Simulation summary

| Crystal | Functional | Result |
|---|---|---|
| Ti(CH3NCH2)(N(CH3)2) adsorbed on Si-terminated C49-TiSi2(021) (axes a < c < b) | rev-vdW-DF2 | d(Ti_ads–Si_surf), shortest 2.56 angstrom; shortest Ti-Ti bond length at the adsorbate/surface interface 2.86 angstrom; d(C_ads–Si_surf), shortest 1.94 angstrom; d(N_ads–Si_surf), shortest 1.87 angstrom; longest Ti-N bond length in the adsorbate 2.15 angstrom; longest C-N bond length in the adsorbate 1.48 angstrom |
| Ti(CH3NCH2)(N(CH3)2) adsorbed on Si-terminated TiSi(210) (axes b < c < a) | rev-vdW-DF2 | d(Ti_ads–Si_surf), shortest 2.45 angstrom; shortest Ti-Ti bond length at the adsorbate/surface interface 2.98 angstrom; d(N_ads–Ti_surf), shortest 2.12 angstrom; longest Ti-C bond length in the adsorbate 2.50 angstrom; longest Ti-N bond length in the adsorbate 2.10 angstrom; longest C-N bond length in the adsorbate 1.47 angstrom |